r²SCAN on HSE06 geometries gives a Ti substitutional on Hf adjacent to a vacancy on the O sublattice in zircon-type HfSiO₄ (charge -1, spin 1/2, about Cs symmetry, nucleus: Ti with 7 O at 2.11 to 2.27 Å, part of the defect and with the most spin) (remark: transition-metal guests' couplings missed their lab check; the orbital term is left out, and may be large; in a test radical the isotropic part was over 25% off the all-electron value) an axial ⁴⁷Ti hyperfine coupling b (A∥ = a + 2b) of 17.0 MHz.